First-principles data

GaS (P63/mmc), started as NiAs type by LDA (VWN) -> density of states N(E) averaged over approximately E_F ± 0.2 eV 0.298 states/eV per atom, average Fermi velocity 7.568 10⁵ m/s
intermetallic CoAgAl2 (P4/mmm) by PET-OMat-S (machine-learned potential) -> softest optical mode frequency at q = 0 (negative if unstable) 81.86 1/cm
CrZrCN (R3m) by DFT-PBE (remark: not the ground state) -> calculated density 6.503 g/cm³, average nearest-neighbor distance 2.165 Å, lattice constant a 3.181 Å, c-axis length 14.79 Å, avg. NN distance at the Zr site (6 neighbors) 2.272 Å
tantalum niobium nitride Ta4Nb2N3 (Cm) by rSCAN -> calculated band gap 0.0 eV